Calculated properties

Calculations on Ni2ScLi3 in Pm with DFT-r2SCAN yield a calculated density of 3.24 g cm⁻³, a formation energy ΔE_cp relative to the most competing phases of 108 meV atom⁻¹, an energy of cohesion of 3.15 eV atom⁻¹ and a density of states at the Fermi level of 0.59 per eV per atom.

Calculations on BeFe4V2Si in P4/mmm with DFT-PBEsol yield a cell volume per atom of 10 Å³/atom.